Simulation summary

Formula & Case & Functional & Remark & Shortest pseudocubic lattice parameter [Å] & Intermediate edge length of the pseudocubic cell [Å] & Longest edge of the pseudocubic cell [Å] \\
\hline
monoclinic Hf$_{0.5}$Zr$_{0.5}$O$_{2}$ (P21/c) alloyed with Al and P at 9.38% and 9.38% of the metal sites, respectively & 0 GPa, Hf$_{13}$Zr$_{13}$Al$_{3}$P$_{3}$O$_{64}$ quasirandom supercell, single configuration & r2SCAN meta-GGA & not checked against measurements & 5.054 & 5.162 & 5.354 \\
polar Pca2₁ ZrO$_{2}$ containing Mg on 3.12% of cation sites together with compensating O-site vacancies on 1.56% of O sites & in-plane cell vectors of the polar phase's (001) plane scaled by +2% biaxial strain, own orientation of lowest energy, one special quasi-random Zr$_{31}$MgO$_{63}$ cell & DFT (PBEsol) & not checked against measurements & 4.990 & 5.150 & 5.353 \\